- Sc5GaN6 (space group C2/m), neutral N vacancy (site 2 of 2), 36-atom cell, from the pure elements: PET-OMat-S (machine-learned potential) formation enthalpy 3.04 eV
- intermetallic Ta4FeZn(101) surface (space group P4/mcc), film 7.8 angstroms in thickness: PET-OMat-S (machine-learned potential) surface formation energy 2.34 J/m^2
- strontium iridium palladium oxide (Sr2IrPdO6) (space group P-1), neutral Sr vacancy, relative to the pure elements, supercell of 30 atoms: HSE06 (remark: doubtful: it includes the strain energy of another functional's geometry) formation enthalpy 8.66 eV
- intermetallic Pd6AuZn2 (space group Fmmm): PBEsol average DOS within approximately ±0.2 eV of the Fermi level 0.600 states/eV per atom, Voigt–Reuss–Hill shear modulus 50.88 GPa, polycrystalline Young's modulus (Hill) 139.7 GPa, Poisson's ratio (Hill) 0.373, aggregate compressional wave velocity V_P 4.515 km/s, isotropic aggregate V_S 2.034 km/s
- potassium manganese hydride (K2MnH6) (space group Fm-3m): r2SCAN+rVV10 maximum site-projected spin moment 2.569 μ_B
- intermetallic Ti6MoNi (space group I4/mmm): r2SCAN volume 15.9 A^3/atom
- intermetallic Ti2V3Fe (space group R-3m), Nb at the Ti position, x_Nb = 25%: r2SCAN average DOS within approximately ±0.4 eV of the Fermi level 0.758 states/eV per atom
- Ru3Co2Cu (space group Amm2): HSE06 net magnetic moment μ 0.80 μB per atom
- Ba4Mg5La (space group P4/mmm), (110) surface, 8.9 Å film: r2SCAN calculated VBM–CBM gap 0.00 eV
- niobium tungsten titanium oxide (NbWTi2O8) (space group Cmm2), neutral Nb on the Ti site (site 2 of 2), relative to the pure elements, supercell of 24 atoms: r2SCAN-L (remark: doubtful: it includes the strain energy of another functional's geometry) formation enthalpy 1.37 eV
- KInBr3 (space group P-3), Sr substituting for K (9-fold site), 1 in 8: PBEsol (remark: doubtful: the moment doesn't fit the electron count, so bands are partly filled on this k-mesh) cell spin magnetic moment 0.763 μ_B, maximum site-projected spin moment 0.132 μ_B
- TaMnFeSn (space group F-43m), (110) surface, 12.9 Å film: LDA maximum site-projected spin moment 2.727 μ_B